According to LAK on r2SCAN geometries, a Ga atom (bonded to 5 O at 1.84 to 2.27 Å) in amorphous oxide of In and Ga in the atomic ratio 1:2 (no defects, quench #1) (remark: such values missed their lab check; a learned potential made the glass) has a quadrupole coupling C_Q of ⁷¹Ga of 16.1 MHz.
At the LC-ωPBE-D3(BJ)/SMD//B3LYP-D4 level, Hf–O bond cleavage in Hf(OH)2F-OHf(OH)3 (a cluster model of HfO2) by H2O2 in aqueous solution with the reagent's O–O bond left intact (with 3 extra explicit water molecules and 1 M etchant, route where the new group first attaches to the metal) (remark: this method missed its lab check; the change with temperature is unreliable; the metal has fewer neighbors than in many solids, so may react far more easily than its film; the metal may hold too few waters; ωB97M-V's barriers on metals are below measured ones; forms with a further bridge, which can be much lower, were left out) shows a log10 of the Eyring rate per bond in s⁻¹ (80 °C, 1 mol/L of etchant) of 4.4.
At the r2SCAN + SOC + Boltzmann transport level, cubic MgAg2In in Fm-3m (remark: the same calculation in r2SCAN missed its lab check; the lattice has imaginary phonons at 295 K in one or more functionals) shows an electron mean free path at 295 K, as ρλ over the phonon-limited resistivity of 19.4 nm and a current-weighted electron mean free path at 295 K of 21.8 nm.
At the HSE06 on r2SCAN geometries level, an O atom (bonded to 1 In, 1 Ga and 1 Zn at 1.79 to 2.13 Å) in a-InGaZnO4 cooled at a rate of 270 × 10¹² K/s (no defects, quench #3) (remark: such values missed their lab check; a learned potential made the glass) shows a quadrupole coupling C_Q of ¹⁷O of 5.21 MHz.
At the r2SCAN+rVV10 level, wurtzite GaN doped with 33.3% Sc on the cation sites (uniform switching path through layered-hexagonal, (0001) film, ε_biax = 0%, one quasirandom Ga32Sc16N48 cell) (remark: this method missed its lab check; real films switch at far lower fields) shows an intrinsic coercive field from the path's steepest slope (forward) of 25.7 MV/cm and an intrinsic coercive field from the path's steepest slope (backward) of 25.7 MV/cm.
At the HSE06-D3(BJ)//r2SCAN+rVV10 with a CCSD(T) cluster correction level, the etch step (*C)3SiH + HF(g) + HF(g) → (*C)3SiF + HF(g) + H2(g) (HF replacing H, with a second HF as the proton's relay) on 4H-SiC(0001) surface with each topmost Si atom terminated by one H atom (0.98 nm² slab model) (remark: r2SCAN+rVV10 missed its lab check on barriers; on the hexagonally stacked one of this polytype's two terraces) shows an activation barrier (from the adsorbed state) of 1.91 eV, a transition-state energy (relative to the separated reactants) of 1.54 eV and a reverse barrier (from the adsorbed products) of 3.08 eV.
At the ωB97M-V/SMD//B3LYP-D4 with no outer waters level, [As(C4H3O6)(OH)3]− in water (octahedral, singlet, ligand bound by 2 alcohol O and 1 carboxyl O, protonated at carboxyl O; ligand, in any protonation state: L-tartrate) shows an intrinsic atomic orbital charge on As of 2.06 e, an intrinsic atomic orbital charge on the L-tartrate ligand of -1.74 e, a mean intrinsic atomic orbital charge per hydroxide ligand of -0.44 e and an intrinsic atomic orbital charge on the most positive H of 0.413 e.
At the r²SCAN level, an In atom (bonded to 6 O; 3.15 Å from the defect) at interstitial H (charge +1; as a hydroxyl; nearest metals In at 2.5 Å, In at 2.6 Å, In at 2.9 Å, In at 3.2 Å and Zn at 3.2 Å) in amorphous oxide of In and Zn in the atomic ratio 1:1 (remark: such values missed their lab check, which had only other elements; a learned potential made the glass; includes a lasting rearrangement of the glass) shows a quadrupole coupling C_Q of ¹¹⁵In of 237 MHz and a field-gradient asymmetry η of 0.45.
At the ωB97M-V//ωB97X-D3(BJ) level, the gas-phase dissociation MoO2(OEt)⁻ → MoO2⁻ + OEt (remark: not checked against measurements; a structure keeps a stray imaginary mode) shows a dissociation energy at 0 K of 4.21 eV.
According to PBE0-D3(BJ)//ωB97X-D3(BJ), the gas-phase bond fission of WH2F3 yielding WHF3 + H (remark: not checked against measurements) has a bond dissociation energy at 0 K of 2.10 eV.
At the r²SCAN level, an H atom (neighbours Zn at 1.63 Å (which has 3 O), Ga at 1.64 Å (3 O); nearest O at 2.54 and 2.66 Å) at an O vacancy holding two H (charge +2; as one H on metal and a hydroxyl; the missing O was bonded to 2 Ga and 1 Zn; nearest metals Ga at 1.7 Å, Ga at 2.1 Å, Zn at 2.2 Å, Zn at 3.3 Å and Zn at 3.5 Å) in amorphous Ga-Zn oxide (Ga:Zn = 1:1) (remark: such values missed their lab check, which had only other elements; a learned potential made the glass) shows a quadrupole coupling C_Q of ²H of 0.111 MHz and a field-gradient asymmetry η of 0.03.
According to r²SCAN, the CsCl-type RuAl(110) / about 10 Å of melt-quenched W2C / CsCl-type RuAl(110) junction (energetically most favorable of 3 small supercell samples, bottom-to-top layer order, in-plane alignment with close-packed rows parallel) (remark: a learned potential made the glass) has a mean Bader charge of the interlayer's W atoms of 0.73 e and a mean Bader charge of the interlayer's C atoms of -1.56 e.
At the r2SCAN+rVV10 level, the etch step (*Si)2(*SiF)SiF + CF2(g) → (*Si)2SiF-CF2-*SiF (CF2 inserting into the Si-Si dimer bond) on dimerized Si(100)-(2×1) with one terminal Si-F bond per dimer atom (1.18 nm² slab model) (remark: not checked against measurements) shows an adsorption energy before reaction (negative if bound) of -0.37 eV and a reaction energy (from the separated reactants to the product) of -2.69 eV.
At the r2SCAN with a full core hole level, an O atom (neighbours Zn at 1.94 Å (which has 3 O), In at 2.09 Å (6 O), In at 2.16 Å (6 O); 3.1 Å from the defect) at an O vacancy (charge 0; the missing O was bonded to 1 In, 1 Ga and 1 Zn; nearest metals Zn at 1.5 Å, Ga at 1.7 Å, In at 2.7 Å, Zn at 3.2 Å and Zn at 3.4 Å) in amorphous In-Ga-Zn-O (In:Ga:Zn = 5:1:6) (broadening width 1 eV, energies corrected to reproduce the experimental peak in ZnO) (remark: not checked against measurements; a learned potential made the glass; it may ionize in a larger cell) shows a peak cross-section of the O K-edge absorption (1st of 5 peaks) of 0.73 Mb, a peak cross-section of the O K-edge absorption (2nd of 5 peaks) of 0.67 Mb, a peak cross-section of the O K-edge absorption (3rd of 5 peaks) of 0.85 Mb, a peak cross-section of the O K-edge absorption (4th of 5 peaks) of 0.85 Mb and a peak cross-section of the O K-edge absorption (5th of 5 peaks) of 0.36 Mb.
According to HSE06 on r2SCAN geometries, cubic magnesium monoxide (MgO) in Fm-3m (under [110] uniaxial tensile stress) (remark: past the first instability in r2SCAN; on a coarse k-mesh that may miss the band edges) has a band gap (at r2SCAN's highest stress) of 3.64 eV.
According to ωB97M-V//ωB97X-D3(BJ), gaseous Fe(acac)⁻ (anion of: (acetylacetonato)iron) has a ground-state spin multiplicity of 5.
At the r2SCAN+rVV10 level, the ligand transfer F* + SiCl4 → Cl* + SiFCl3, which hands Cl to a top Si atom (originally bonded to 3 O and 1 F) on amorphous SiO2 (4.1 F nm⁻²) (A = 1.45 nm² per surface cell) (remark: this method missed its lab check on barriers; one patch of a glass that a learned potential made) shows an activation barrier (from the adsorbed state) of 2.13 eV, a transition-state energy (relative to the separated reactants) of 1.60 eV, a reverse barrier (from the adsorbed products) of 1.74 eV and an overall barrier (largest rise from any state to a later one, desorption included) of 2.13 eV.
At the r²SCAN level, a Zn atom (bonded to 5 O; 3.83 Å from the defect) at interstitial H (charge -1; as H on metal; nearest metals Zn at 1.6 Å, In at 1.9 Å, In at 2.4 Å, In at 3.1 Å and In at 3.2 Å) in amorphous In-Ga-Zn-O (In:Ga:Zn = 4:2:3) (remark: not checked against measurements; a learned potential made the glass; usually not the lowest form at this charge; includes a lasting rearrangement of the glass; without the cell's charged background, about 0.2 eV higher per unit of positive charge; with the core hole its sign may differ) shows an initial-state Zn 1s binding-energy shift (relative to its element's mean in the defect-free film) of -0.17 eV and an initial-state Zn 1s binding-energy shift (relative to the same atom without the defect) of 0.12 eV.
At the harmonic transition-state theory on optB88-vdW//rev-vdW-DF2 level, the reaction SiH2Cl2* → SiHCl2* + H* on Rh(211) (remark: the same calculation in rev-vdW-DF2 missed its lab check on barriers; it probably has a faster way to split; the saddle is mainly another motion than the bond's breaking; further bonds break past the saddle) shows a log10 of the forward rate constant in s⁻¹ (200 °C) of 11.9, a log10 of the forward rate constant in s⁻¹ (300 °C) of 12.1, a log10 of the forward rate constant in s⁻¹ (400 °C) of 12.2, a log10 of the backward rate constant in s⁻¹ (300 °C, per site at unit coverages) of -2.1 and a log10 of the reaction probability per collision from the gas (300 °C) of 0.0.
According to DD-PBE0, H_i defect in amorphous In-Ga-Zn oxide, cation ratio In:Ga:Zn = 2:1:1 (remark: a learned potential made the glass; not checked against measurements; some of its traps are shallow in r2SCAN, and may ionise in a larger cell) has a standard deviation over sites of the energy as a hydroxyl beside two trapped electrons less that as a hydride (charge -1) of 0.43 eV.
According to LAK on r2SCAN geometries, a Ga atom (bonded to 4 O; 2.49 Å from the defect) at interstitial H (charge +1; as a hydroxyl; nearest metals Zn at 2.3 Å, Ga at 2.5 Å, In at 2.7 Å, Zn at 2.8 Å and Ga at 3.0 Å) in amorphous In-Ga-Zn-O (In:Ga:Zn = 1:2:1) (remark: such values missed their lab check; a learned potential made the glass; includes a lasting rearrangement of the glass) has a quadrupole coupling C_Q of ⁷¹Ga of 19.6 MHz.
According to r²SCAN, C at the Σ13 (31-40) symmetric tilt grain boundary about [0001] in hcp Ru (Ru substitutional site, 0.8 Å off the boundary plane, 1 solute/0.83 nm²) (remark: this method missed its lab check; the solute relaxes over 1 Å off that site) has a segregation energy from an interstitial site in bulk Ru (negative if bound) of 0.38 eV.
At the r2SCAN+rVV10//rev-vdW-DF2 level, the Langmuir–Hinshelwood reaction NH3* + Cl* → NH2* + HCl* on the Si termination of IrSi(011) (axis convention b < a < c) (remark: not checked against measurements) shows a reaction energy (each species adsorbed separately) of 1.56 eV.
According to ωB97M-V//ωB97X-D3(BJ), F loss from TiF2(OH)⁺ to give TiF(OH)⁺ in the gas phase (remark: not checked against measurements) has a dissociation energy at 0 K of 4.86 eV.